* ζ-Mn₂N, neutral V_N center, N-rich: r2SCAN formation energy 1.34 eV